DFT results

| compound | space group | method | remark | result |
|---|---|---|---|---|
| ordered Na0.5Li0.5NbO3 | R3 | PBE | - | isotropic shear modulus μ (Hill approximation) 35.11 GPa; isotropic Young's modulus in the Voigt–Reuss–Hill (VRH) scheme 91.53 GPa; excess enthalpy over a mechanical mixture of R-3 LiNbO3 and R-3 NaNbO3 9.087 meV per atom; Poisson's ratio from the Hill-averaged bulk and shear moduli 0.303; isotropic aggregate VP 5.448 km/s; isotropic aggregate VS 2.895 km/s |
| ordered In0.5Ga0.5S0.25Te0.75 | P3m1 | SevenNet-l3i5+D3(BJ) (machine-learned potential) | - | isotropic shear modulus μ (Hill approximation) 10.67 GPa; isotropic Young's modulus in the Voigt–Reuss–Hill (VRH) scheme 28.53 GPa; second-order elastic constant C11 59.06 GPa; second-order elastic constant C12 30.39 GPa; second-order elastic constant C13 17.22 GPa; second-order elastic constant C33 32.80 GPa |
| ordered Ta0.75Nb0.25N | Cmm2 | PBE | doubtful | isotropic shear modulus μ (Hill approximation) 238.4 GPa; isotropic Young's modulus in the Voigt–Reuss–Hill (VRH) scheme 576.9 GPa; Poisson's ratio from the Hill-averaged bulk and shear moduli 0.210 |
| Al2AsSb | P3m1 | PBE | - | isotropic shear modulus μ (Hill approximation) 32.33 GPa; isotropic Young's modulus in the Voigt–Reuss–Hill (VRH) scheme 81.35 GPa; second-order elastic constant C11 102.6 GPa; second-order elastic constant C12 36.33 GPa; second-order elastic constant C13 26.53 GPa; second-order elastic constant C33 121.0 GPa |
| AlIn3N4 | P-43m | PET-OMat-S (machine-learned potential) | - | isotropic shear modulus μ (Hill approximation) 69.95 GPa; isotropic Young's modulus in the Voigt–Reuss–Hill (VRH) scheme 178.9 GPa; excess enthalpy over a mechanical mixture of F-43m InN and F-43m AlN 37.27 meV per atom; Poisson's ratio from the Hill-averaged bulk and shear moduli 0.279; HV (empirical estimate) 10.56 GPa; isotropic aggregate VP 6.111 km/s |
| ordered CuIn0.5Al0.5O2 | P-3m1 | MACE-MPA-0+D3(BJ) (machine-learned potential) | - | isotropic shear modulus μ (Hill approximation) 42.39 GPa; isotropic Young's modulus in the Voigt–Reuss–Hill (VRH) scheme 115.3 GPa; second-order elastic constant C11 180.9 GPa; second-order elastic constant C12 81.23 GPa; second-order elastic constant C13 95.97 GPa; second-order elastic constant C33 416.1 GPa |
| In3P2Sb | I-4m2 | PBEsol | - | isotropic shear modulus μ (Hill approximation) 26.09 GPa; isotropic Young's modulus in the Voigt–Reuss–Hill (VRH) scheme 67.84 GPa; second-order elastic constant C11 96.87 GPa; second-order elastic constant C12 28.92 GPa; second-order elastic constant C13 44.47 GPa; second-order elastic constant C33 79.27 GPa |
| HgCdTe2 | P-4m2 | PBE | - | isotropic shear modulus μ (Hill approximation) 15.40 GPa; isotropic Young's modulus in the Voigt–Reuss–Hill (VRH) scheme 41.14 GPa; second-order elastic constant C11 64.33 GPa; second-order elastic constant C12 23.75 GPa; second-order elastic constant C13 36.11 GPa; second-order elastic constant C33 55.91 GPa |